* Li2ZnGeO4 (space group Pmn21): r²SCAN stiffness matrix element C11 211 GPa, stiffness matrix element C12 68.6 GPa, stiffness matrix element C13 59.9 GPa, stiffness matrix element C22 142 GPa, stiffness matrix element C23 51.9 GPa, stiffness matrix element C33 163 GPa
* LaGaOSe2 (space group Pca21): r²SCAN P_sp 26.5 μC/cm², switching energy barrier ΔE (upper limit) 46.3 meV/atom, upper limit on the depth of the polar energy well 46.3 meV/atom, upper bound on the ideal switching field 20.7 MV/cm, nonpolar reference energy per atom above the polar state 46.3 meV/atom
* SrRuTaO6 (space group P312): r²SCAN and HSE06 peak electromechanical coupling k² of the shear thickness mode 1.6 %, maximum effective transverse piezoelectric coefficient e_31,f 0.62 C/m2, maximum energy harvesting figure of merit 1.8 GPa
* MgSnN2 (space group I-42d): r²SCAN cell volume per atom 14 Å³/atom